Computed values

When Ni8Ge3Si (Imm2) is calculated with RPBE, the density of electronic states g(E) within roughly 0.4 eV on either side of the Fermi level is 0.539 states/eV per atom.

We ran DFT-LDA on η′-Cu<sub>6</sub>Sn<sub>5</sub> (biaxially strained by -1.5% in the (001) plane) and found that its density of electronic states g(E) within roughly 0.4 eV on either side of the Fermi level is 0.311 states/eV per atom, its energy relative to the unstrained structure is 4.634 meV/atom and its ⟨σ<sub>∥</sub>⟩ (tension positive) is -2.882 GPa.

We ran DFT (PBEsol) on Ta<sub>2</sub>NbCo<sub>9</sub> (P4/mmm, tetragonal) and found that its density of electronic states g(E) within roughly 0.4 eV on either side of the Fermi level is 1.047 states/eV per atom.

We ran DFT (PBE) on ZrTiSiGe (Pm, monoclinic) (uniaxial [010] strain of +1.6%, laterally clamped) and found that its density of electronic states g(E) within roughly 0.4 eV on either side of the Fermi level is 0.413 states/eV per atom.